Calculated properties

Si(100)(2×1) with two H atoms per dimer (one on each Si), etch step (*Si)2(*SiH)CH + HCl(g) → (*Si)(*SiH)CH2 + *SiCl (HCl breaking the C-Si back bond; C in place of the reacting Si atom), 1.18 nm² supercell | r²SCAN+rVV10 | newly formed C–H bond distance in the product state: 1.09 Å | newly formed Si–Cl bond distance in the product state: 2.16 Å
α-cristobalite SiO$_2$(101) surface with 4.9 single silanols/nm², etch step (*CH2)SiF2(CH3) + HF(g) → *CH3 + SiF3(CH3)(g) (HF breaking the last Si-C back bond), 1.63 nm² supercell | r²SCAN+rVV10 | newly formed C–H bond distance in the product state: 1.09 Å